First-principles data

Crystal	Case	Method	Remark	Result
CH3CH(CH3)NC(CH3)NC(CH2)CH2 + O → CH3CH(CH2)NC(CH3)NC(CH2)CH2 + OH reaction with all species adsorbed on Cu(111)	-	optB88-vdW//rev-vdW-DF2	not checked against measurements	reaction energy (each species adsorbed separately) 0.21 eV
bare Cu(111) versus amorphous HfO2 with 6.7 OH per nm²	initial uptake of bis(cyclopentadienyl)dimethylhafnium after the inhibitor bis(dimethylamino)dimethylsilane (100 Pa; a layer with a one-molecule gap in each cell wherever it stays), precursor at 10 Pa	transition-state theory on rev-vdW-DF2//r2SCAN+rVV10 (no better than guessing on published processes)	this method missed its lab check on sticking probabilities; first steps on ideal surfaces, not a film's selectivity; one patch of a glass that a learned potential made; the limits are for a further step that takes 1 s or no time; this approach missed its lab check on selectivity; uptake on Cu(111) may be too high; uptake on HfO2 is rough	lower limit of log10 of the uptake rate on Cu(111) over that on HfO2 (150 °C) -4.4; lower limit of log10 of the uptake rate on Cu(111) over that on HfO2 (250 °C) -3.6; lower limit of log10 of the uptake rate on Cu(111) over that on HfO2 (350 °C) -2.8; upper limit of log10 of the uptake rate on Cu(111) over that on HfO2 (150 °C) 1.2; upper limit of log10 of the uptake rate on Cu(111) over that on HfO2 (250 °C) 1.2; upper limit of log10 of the uptake rate on Cu(111) over that on HfO2 (350 °C) 1.2
gas-phase dissociative electron attachment e⁻ + c-Si6H12 → H11Si6 (SMILES [SiH]1[SiH2][SiH2][SiH2][SiH2][SiH2]1) + H⁻	parent molecule: cyclohexasilane	ωB97M-V//ωB97X-D3(BJ)	not checked against measurements	thermochemical threshold energy at 0 K 2.87 eV
dried a-SiO2 with strained, exposed Si atoms and 1.4 free OH groups per nm²	C atom (in C7H5CoO2; bonded to H, 2 C and Co; one of 5 alike) of reacted CoCp(CO)2 (inserted into a surface Si-O bond), adsorbed at an areal density of 0.69/nm²	PBEsol ΔSCF on r2SCAN+rVV10 geometries	its lab check passed, but had no case like this; one small patch, and a learned potential made the glass; the surface is metastable, as it has a lower form; other products may be lower	core-level C 1s binding energy (from the vacuum level of the adsorbate-free surface, calibrated to one measured line) 291.09 eV